Computed values

RPBE//rev-vdW-DF2 run on AlCl on the mixed aluminum/cobalt-terminated CoAl (110) surface (remark: the same calculation in rev-vdW-DF2 missed its lab check on binding energies) finished: Gibbs adsorption energy within the harmonic approximation at 200 °C and 10 Pa = -1.45 eV, Gibbs adsorption energy within the harmonic approximation at 300 °C and 10 Pa = -1.22 eV, Gibbs adsorption energy within the harmonic approximation at 400 °C and 10 Pa = -0.98 eV
DFT-HSE06 run on near-interface N vacancy in Al2O3/GaN(0001), GaN (000-1) N-face against Al2O3, interface 2, 6.1 Å into GaN, site bonded to 4 Ga (remark: one site in one model; this method missed its lab check) finished: A_iso(69Ga) of the atom with the highest spin population, q = +2 = 143.2 MHz
PBE0-D3(BJ)//ωB97X-D3(BJ) run on gas-phase dissociation SbEtCl2 → SbCl2 + C2H5 (remark: not checked against measurements) finished: bond cleavage energy at 0 K = 2.33 eV
ωB97M-V/SMD//B3LYP-D4 run on HF-mediated Ge–Si bond scission in the SiGe model cluster Ge(GeH3)(SiH3)(OH)-SiH3 in water, adduct-free direct pathway, 1 M etchant, 3 added explicit waters (remark: this method missed its lab check; the change with temperature is unreliable; ωB97M-V's barriers for Ge and SiGe are far above those from measured etch rates) finished: Gibbs free energy barrier at 80 °C (largest rise from the reactants or any preceding minimum) = 164.0 kJ/mol, log10 of the Eyring rate constant per bond (s⁻¹) at 80 °C and 1 M etchant = -11.4
PBEsol ΔSCF on r2SCAN+rVV10 geometries run on bare Ir(111), S atom (in OS; bonded to O, and to 2 Ir of the surface) of reacted SOCl2 (split into OS (on Ir) and 2 × Cl (on Ir)), coverage 0.98 per nm² (remark: other products may be lower) finished: EB(S 2p3/2) (EF = 0, calibrated to one experimental line) = 163.46 eV
DFT-r2SCAN run on InGaZnO4 (amorphous, low density, 5.53 g/cm³), O atom (of a hydroxyl; neighbours Ga at 1.90 Å (which has 4 O), Ga at 2.06 Å (5 O); H at 1.002 Å; 1.0 Å from the defect) at an O vacancy holding two H (charge +2; as one H on metal and a hydroxyl; the missing O was bonded to 1 Ga and 2 Zn; nearest metals Ga at 2.1 Å, Zn at 2.2 Å, Zn at 2.5 Å, Zn at 3.3 Å and Ga at 3.9 Å) (remark: such values missed their lab check; a learned potential made the glass; the sign means little, as η is near 1) finished: C_Q(¹⁷O) = 4.92 MHz, EFG asymmetry parameter η = 0.81
transition-state theory on PBE0-D3(BJ) run on the gas-phase reaction Te(OiPr)2 → Te(OH)(OiPr) + propene (remark: not checked against measurements) finished: log10[k∞(200 °C)/s⁻¹] = -11.0, log10[k∞(300 °C)/s⁻¹] = -6.6, log10[k∞(400 °C)/s⁻¹] = -3.5
r2SCAN+rVV10 run on clean AlN(11-20), neutral Si atom on Al's site, 1.07 nm² cell (remark: includes a rearrangement of the surface; the reference has a trapped carrier, so it depends on that one's depth; charges from the smooth valence density) finished: Bader charge of the Si atom (in the fourth atomic layer) = 3.04 e
RPBE//rev-vdW-DF2 run on decomposition of chemisorbed or physisorbed CH2OH to surface-bound HCHO and H on Co/Si-terminated CoSi2(110) finished: Ea from the adsorbed reactant = 0.42 eV
rev-vdW-DF2 with spin-orbit coupling run on stack of MoS2, WS2 and WS2 (bottom to top) in AbA BcB CbC stacking, anion positions in capital letters, lowest plane first, strained to remove the lattice mismatch (remark: not checked against measurements) finished: valence-band maximum (VBM) at Γ vs. vacuum above the slab = -5.457 eV, share of the VBM partial charge density in layer 1 from the bottom = 14 %, share of the VBM partial charge density in layer 2 from the bottom = 61 %, share of the VBM partial charge density in layer 3 from the bottom = 25 %, CBM at K vs. vacuum (top surface) = -4.463 eV, layer 1 contribution to the CBM (layers counted from the bottom) = 100 %
HSE06-D3(BJ)//r2SCAN+rVV10 with a CCSD(T) cluster correction run on silanol-terminated SiO2(101) in the α-cristobalite structure, αOH = 4.9 OH/nm² (single silanols only), reaction O-SiMe2(NMe2)* + H → O-SiMe2* + HNMe2 (ligand's removal by a hydrogen atom; following O-H* + SiMe2(NMe2)2 → O-SiMe2(NMe2)* + HNMe2; the grafted Si is bonded to one O of the surface), lateral cell area of 1.63 nm² (remark: not checked against measurements; the saddle covers only part of the step) finished: maximum uphill energy along the full pathway through desorption, from any state to any later one = 0.53 eV
HSE06 (partly with r2SCAN force constants) + T-matrix and Boltzmann transport run on 4H-SiC, fluorine incorporated on the carbon sublattice, 4H polytype, hexagonal (h) C site, neutral, 1 unpaired electron, F relaxed off the site, averaged over directions (remark: the same calculation in r2SCAN missed its lab check; leaves out scattering by the defect's spin or reorientation; may not be converged in the phonon mesh; from a small supercell, whose images affect the defect strongly; rough, as a distortion around the defect is nearly unstable) finished: threshold defect concentration (10% decrease in lattice thermal conductivity κ_lat, 300 K) = 1.5e+18 per cm³, threshold defect concentration (50% decrease in lattice thermal conductivity κ_lat, 300 K) = 3.2e+19 per cm³
transition-state theory on r2SCAN+rVV10 (no better than guessing on published processes) run on (100) face of Cu2O with 5.6 bridging OH groups per square nanometer, as a model of natively oxidized copper, against amorphous SiO2 with 4.1 OH groups per square nanometer, initial uptake of tricarbonyl(trimethylenemethane)ruthenium after the inhibitor aniline (100 Pa; a full layer wherever it stays), at 10 Pa precursor (remark: this method missed its lab check on sticking probabilities; first steps on ideal surfaces, not a film's selectivity; one patch of a glass that a learned potential made; the reference surface relaxed to a lower form; the slab has a lower form; this approach missed its lab check on selectivity; uptake on oxidised Cu may be too low) finished: log10 of the uptake rate on oxidised Cu over that on SiO2 at 150 °C = -38.9
r2SCAN + T-matrix and Boltzmann transport run on InAs, indium vacancies, 1×10²⁰ cm⁻³ of defects in the -3 charge state, neglecting phonon-carrier scattering (remark: this method missed its lab check on dopants that give free carriers; the defect's scattering is probably a little low; the host's gap nearly or wholly closes in this functional; a lower structure may have been missed; this charge state may not be the stable one) finished: relative reduction in κph (300 K) = 63 %, thermal resistivity increment ΔW (300 K) = 71 m K/kW
rev-vdW-DF2 run on SiCl2OCH(CH3)2* → CH3CH(CH3)O* + SiCl2* on Si-terminated C54-TiSi2(111) finished: stretched O-Si bond length in the TS geometry (bond breaking) = 3.33 Å, magnitude of the imaginary frequency at the transition state in the rigid-slab approximation = 66 cm-1, Q_ads^TS (Bader, net) = -1.06 e, zero-point energy correction to the forward activation energy = -0.03 eV
DFT-r2SCAN run on polar Pca2₁ ZrO2 containing Mg on 6.25% of cation sites together with compensating O-site vacancies on 3.12% of O sites, fully relaxed, single Zr30Mg2O62 SQS (remark: not checked against measurements) finished: lattice constant a = 5.257 Å, cell parameter b = 5.077 Å, c-axis lattice parameter = 5.110 Å
ωB97M-V//ωB97X-D3(BJ) run on gas-phase dissociative ionization e⁻ + GaCl(NEtMe) → Ga(NEtMe) + Cl⁺ + 2 e⁻ (remark: not checked against measurements) finished: thermochemical onset at 0 K = 15.42 eV
DFT-r2SCAN run on peroxide state of self-trapped holes (charge +2) in amorphous In-Zn oxide with cation ratio In:Zn = 2:1, charge +2, as a peroxide ion, with O bonded to In at 2.18 Å, In at 2.30 Å, In at 2.48 Å, and O bonded to In at 2.25 Å, In at 2.29 Å (remark: a learned potential made the glass; the holes would rather be in the valence band) finished: d_O–O = 1.494 Å, highest harmonic wavenumber of the defect with the host atoms frozen = 827 cm-1, ⟨q_Bader⟩ of those O atoms = -0.71 e
ωB97M-V/SMD//B3LYP-D4 run on aqueous cleavage of the Si-O bond of SiF2-O in the ring SiF2O(SiH2O)4 (a cluster model of SiO2) by HF2⁻, extra explicit waters: 3, etchant: 1 M, mechanism: associative (remark: this method missed its lab check; in ωB97M-V/SMD it lies below a neighboring minimum, so is no barrier from that side) finished: Gibbs free energy of TS3 (H transfer) relative to the separated reactants at 25 °C = -17.1 kJ/mol
PBEsol ΔSCF on r2SCAN+rVV10 geometries run on bare Ru(0001) surface, N atom (bonded to 2 C and Si, and to Ru of the surface) of intact adsorbed SiMe3(NEt2), θ = 0.99 nm⁻² (remark: not checked against measurements) finished: core-level N 1s binding-energy shift (relative to N bonded to 2 C and Si in gaseous SiMe3(NEt2), after adding the adsorbate-free surface's work function) = 0.77 eV
DFT-PBEsol run on Cl at the coincidence interface of Rh(111) with Ta-terminated WC-type TaN(0001), one solute atom per 1.00 nm², matched at 16:13 surface cells, rotated by 13.9°, TaN strained by 1.5% and 1.5% (remark: the same calculation in r2SCAN missed its lab check; an idealized interface, with no sites tried inside the TaN; the conductor would break within itself first) finished: ΔW_sep per solute atom (Rice-Wang), solute on the Rh fracture surface, negative for embrittlement = -4.34 eV
DFT-r2SCAN run on Al at the coincidence interface of Mo(110) with β-Si3N4(0001), most stable site, one solute atom per 1.05 nm², matched at 15:2 surface cells, rotated by 19.5°, Si3N4 strained by 3.6% and 1.5% (remark: an idealized interface, with no sites tried inside the Si3N4) finished: nearest Mo neighbor distance of the Al solute = 2.63 Å, nearest N neighbor distance of the Al solute = 3.04 Å, nearest Si neighbor distance of the Al solute = 3.29 Å, net Bader charge of the Al solute = 0.98 e, Al solute Voronoi volume = 17.7 Å^3
transition-state theory on rev-vdW-DF2//r2SCAN+rVV10 run on amorphous HfO2 with 6.7×10¹⁴ OH/cm², H2O adsorbed on a full inhibitor layer of methanesulfonic acid (bound by MeSO3H + OH* → CH3SO3* + H2O; 4.2 per nm²), slab cell with a surface area of 1.19 nm² (remark: r2SCAN+rVV10 missed its lab check on layers' densities and losses; one patch of a glass that a learned potential made) finished: activation energy for molecular desorption from the Arrhenius equation at 250 °C = 0.70 eV, common logarithm of k_des in s⁻¹ for the molecularly adsorbed species leaving intact at 150 °C = 8.2, common logarithm of k_des in s⁻¹ for the molecularly adsorbed species leaving intact at 250 °C = 9.8, common logarithm of k_des in s⁻¹ for the molecularly adsorbed species leaving intact at 350 °C = 10.9, common logarithm of k_des in s⁻¹ for the molecularly adsorbed species leaving intact at 450 °C = 11.6
r2SCAN+rVV10//rev-vdW-DF2 run on the reaction W(CO)6(g) + 2 SiH4(g) → WSi2(s) + 6 CO(g) + 4 H2(g) (remark: this method missed its lab check, putting depositions too far uphill) finished: reaction energy from total electronic energies = 3.74 eV, reaction free energy at 200 °C with each gas at 1 bar = -1.02 eV, reaction free energy at 300 °C with each gas at 1 bar = -1.92 eV, reaction free energy at 400 °C with each gas at 1 bar = -2.82 eV